* triclinic Cs₇InAs₈S₁₆ (P1): r2SCAN+rVV10 bulk modulus B 17 GPa
* PdRuO4 (P2/m): r2SCAN bulk modulus B 222 GPa
* trigonal In₂TeO₆ (P321): r2SCAN+rVV10 bulk modulus B 170 GPa
* orthorhombic Mg₄N₂S (Pnma): r2SCAN+rVV10 bulk modulus B 108 GPa